Simulation summary

DFT-HSE06 predicts that a (110)-oriented Cs₂SiH₆ surface (Fm3̄m) (d_slab = 8.9 Å) has a specific surface energy of 0.2 J m-2. BLYP predicts that the (11-20) surface of Cu2AsCl (P3m1) (6.6 Å film) (remark: doubtful: it includes the strain energy of another functional's geometry) has a specific surface energy of -0.1 J m-2. DFT-PBEsol gives the (010) face of silver cadmium gallium selenide (AgCd₂GaSe₄) (Cm) (d_slab = 8.4 Å) a specific surface energy of 0.3 J m-2. DFT-PBEsol gives the (010) surface of Y6C2N (C2/m) (3.5 Å film) a specific surface energy of 1.2 J m-2. MACE-MPA-0 (machine-learned potential) gives the (10-10) surface of Mg2FeGa3 (P63/mmc) (9.0 Å film) a specific surface energy of 0.7 J m-2. MACE-MPA-0+D3(BJ) (machine-learned potential) gives the (112̄0) face of strontium cerium nitride (SrCeN₂) (R3̄m) (d_slab = 10.8 Å) a specific surface energy of 1.4 J m-2. DFT (LDA) predicts that a (112̄0)-oriented η-Ti₃N₂ surface (R3̄m) (d_slab = 4.5 Å) (remark: doubtful: it includes the strain energy of another functional's geometry) has a specific surface energy of 3.0 J m-2. MACE-MPA-0 (machine-learned potential) gives the (001) face of silver copper oxide (AgCuO₂) (P2₁/c) (d_slab = 12.0 Å) a specific surface energy of 0.6 J m-2. rev-vdW-DF2+SOC predicts that the (110) surface of SrV3O8 (C2/m) (4.7 Å film) (remark: doubtful: it includes the strain energy of another functional's geometry) has a specific surface energy of 0.5 J m-2. optB88-vdW gives a (100)-oriented intermetallic La₂Ni₂Ga surface (Cmmm) (d_slab = 5.9 Å) (remark: doubtful: it includes the strain energy of another functional's geometry) a specific surface energy of 1.4 J m-2. SG4 predicts that a (010)-oriented Hg₂CdS₂Se surface (Cmc2₁) (d_slab = 7.3 Å) (remark: doubtful: it includes the strain energy of another functional's geometry) has a specific surface energy of 0.2 J m-2. DFT-PBEsol predicts that the (112̄0) face of tantalum tungsten molybdenum nitride (TaW₂MoN₄) (P6̄m2) (d_slab = 4.3 Å) has a specific surface energy of 2.8 J m-2. DFT-HSE06 gives the (101) surface of NiCu2Al3 (P4/mmm) (11.2 Å film) (remark: doubtful: it includes the strain energy of another functional's geometry) a specific surface energy of 1.6 J m-2. DFT-PBEsol gives a (110)-oriented intermetallic Au₈Zn₂Sn surface (C2/m) (d_slab = 7.7 Å) (remark: doubtful: the cells may differ in a second way, such as a distortion that only some of them made, so their differences needn't come from the stated change) a specific surface energy of 1.0 J m-2. r2SCAN+D3(BJ) gives the (112̄0) face of niobium palladium sulfide (Nb₃PdS₆) (R3̄) (d_slab = 8.7 Å) a specific surface energy of 0.7 J m-2. DFT-PBEsol predicts that a (100)-oriented CdCs₂GeTe₄ surface (I4̄2m) (d_slab = 13.5 Å) has a specific surface energy of 0.2 J m-2. DFT-r2SCAN gives a (100)-oriented intermetallic Ba₂CdBi₂ surface (Cmc2₁) (d_slab = 7.5 Å) a specific surface energy of 0.6 J m-2. DFT (LDA) predicts that a (110)-oriented intermetallic Ni₃AgAl₄ surface (P4/mmm) (d_slab = 8.1 Å) (remark: doubtful: it includes the strain energy of another functional's geometry) has a specific surface energy of 1.8 J m-2. SevenNet-0 (machine-learned potential) predicts that a (110)-oriented intermetallic WIr₂In surface (P4/mmm) (d_slab = 16.1 Å) has a specific surface energy of 1.4 J m-2. PET-OMat-S (machine-learned potential) predicts that the (001) surface of Zr2NiGe2 (C2/m) (8.5 Å film) has a specific surface energy of 1.6 J m-2. rigid-ion Morse (force field) gives the (101) surface of ZrGeO4 (I41/a) (13.3 Å film) a specific surface energy of 2.2 J m-2. HSE12 predicts that the (110) surface of Zr2Co3Si4 (Cmce) (9.6 Å film) (remark: doubtful: it includes the strain energy of another functional's geometry) has a specific surface energy of 2.5 J m-2. MACE-MPA-0 (machine-learned potential) predicts that the (11-20) surface of PbAl2ZrO6 (P-3m1) (3.4 Å film) has a specific surface energy of 0.2 J m-2. DFT-PBEsol predicts that the (110) surface of ZrNH (F-43m) (3.5 Å film) has a specific surface energy of 1.2 J m-2.